Simulation summary

compound & symmetry & functional & DOS at the Fermi level [per eV per atom] \\
\hline
intermetallic Y5Mg13Cu5 & Cmcm, #63 & DFT-r2SCAN & 0.54 \\
intermetallic V3FeRh2 & Cmmm, #65 & DFT-r2SCAN & 0.95 \\